First-principles data

tetragonal Ti-Mo-Ru compound Ti5MoRu4 (P4/mmm, No. 123), strained +1.5% in shear between [001] and [110] | BEEF-vdW | calculated VBM–CBM gap: 0.00 eV
monoclinic C4H9N5 (C2/c, No. 15), -1.5% isotropic strain within the (001) plane | rVV10 | calculated VBM–CBM gap: 5.01 eV
orthorhombic In3Ga2As3Sb2 (Imm2, No. 44), uniaxial strain ∥ [010]: +3%, transverse dimensions constant | r2SCAN | calculated VBM–CBM gap: 0.00 eV
monoclinic Mg-Al compound MgAl (C2/m, No. 12) | PBEsol | calculated VBM–CBM gap: 0.00 eV; vs experiment: MgAl (phase not stated): band gap = 0 eV (metallic, no gap)